In4PdBa (Pmma)
functional: r²SCAN
magnitude of CQ(Pd): 25.0 MHz
highest pure quadrupole resonance frequency of palladium: 7.17 MHz

Ga2Co2YB (P4/mmm)
functional: r²SCAN
average interband ε₂ between 800 and 2500 nm: 27

Ba8Ni6N7 (C2/c)
functional: HSE06
max abs(m) in Ni atomic spheres: 0.82 Bohr magnetons
max abs(m) in N atomic spheres: 0.20 Bohr magnetons

CdTlKCl6 (P312)
functional: r2SCAN+rVV10
number of electrons in occupied 3p states per K atom: 6.0
centre of gravity of the occupied K 3p states with respect to the top of the valence band: -10.90 eV
number of electrons in occupied 6s states per Tl atom: 1.0
centre of gravity of the occupied Tl 6s states with respect to the top of the valence band: -5.47 eV
number of electrons in occupied 6p states per Tl atom: 1.3
number of electrons in occupied 4d states per Cd atom: 10

SnRh8 (I4/mmm)
functional: r²SCAN
intraband plasma frequency: 4.40 eV
root mean square (RMS) electron velocity on the Fermi surface: 2.86 ×10⁵ m/s
electrical resistivity times electron MFP: 8.07 ×10⁻¹⁶ Ω m²
smallest intraband plasma frequency: 4.25 eV
maximum plasma energy ħω_p: 4.68 eV
ρ × λ (best axis): 6.99 ×10⁻¹⁶ Ω m²

AlTi3B4 (Pmmm)
functional: r²SCAN
density of states at the Fermi level: 0.35 per eV per atom

FeTi2B2 (P4/mbm)
functional: r²SCAN
d ln μ/d ln V of the magnetic moment μ: 5.56
B: 223 GPa

AuPt2Mg6 (Immm)
functional: r²SCAN
cell volume per atom: 20.7 Å3/atom

Fe4ThP2 (Pnnm)
functional: r²SCAN
cell volume per atom: 14.5 Å3/atom

Co9ZrY2 (R-3m)
functional: r²SCAN
Y magnetic moment: -0.29 Bohr magnetons
Zr magnetic moment: -0.49 Bohr magnetons

InPt4Pr (F-43m)
functional: r²SCAN
imaginary part of the interband dielectric function at 3 eV: 14
imaginary part of the interband dielectric function at 5 eV: 7.4

AsTe2 (C2/m)
functional: r2SCAN+rVV10
density of states at the Fermi level: 0.37 per eV per atom

Sn2MnSbO8 (Cmmm)
functional: r2SCAN+U
magnetic moment: 0.00 μB/atom

GaAu2Ag2Mg (Pmc21)
functional: r²SCAN
R(450 nm): 71 %
R(550 nm): 75 %
R(633 nm): 80 %
R(650 nm): 80 %

C3H10CdCl2O2S (Pna21)
functional: r2SCAN+rVV10
electron effective mass along c: 0.62 mₑ
conduction-band effective mass along a: 1.2 mₑ
effective mass of electrons along the crystallographic b axis: 3.4 mₑ

CuAuO2 (C2/m)
functional: HSE06
max abs(m) in Cu atomic spheres: 0.38 Bohr magnetons